Compound & Symmetry & Method & Permittivity at 633 nm (ε1) & Permittivity at 633 nm (ε2) \\
\hline
TiRuRhGa & F-43m & r²SCAN & 16 & 26 \\
tetragonal ZnFeMn2 & P4mm, #99 & r²SCAN & -7.5 & 17 \\
Zr2AuAl & Pmmm & r²SCAN & -1.8 & 18 \\
tetragonal AgVTi2 & P4/mmm, #123 & r²SCAN & 3.4 & 23 \\
cubic PtCa2 & Fm-3m, #225 & r²SCAN & -10 & 17 \\
orthorhombic Ni4La3Ca3 & Amm2, #38 & r²SCAN & -4.6 & 19 \\
Hf6Cu7Zn16 & Fm-3m & r²SCAN & -4.2 & 19 \\
tetragonal ZnIrCa2N & P4/mmm, #123 & r²SCAN & -7.7 & 12 \\